DFT results

crystal; system; theory; remark; Fermi level above the amorphous La2O3 VBM at which charge states -1 and -2 have equal formation energy [eV]; conduction band minimum of amorphous La2O3 minus the (-1/-2) charge transition level [eV]; Fermi level above the amorphous SiO2 VBM at which charge states -1 and -2 have equal formation energy [eV]; conduction band minimum of amorphous SiO2 minus the (-1/-2) charge transition level [eV]
O interstitial near the amorphous La2O3/amorphous SiO2 interface; 3.3 Å deep in the a-La2O3 layer measured from interface 1, with bonds to 3 La and 1 O when charged 0, and to 4 La when charged -2; DFT-HSE06; "one site in one model; a metastable level; the defect moves or rebonds away from this site; not converged with the cell's size; this method missed its lab check"; 1.20; 3.53; 3.31; 4.16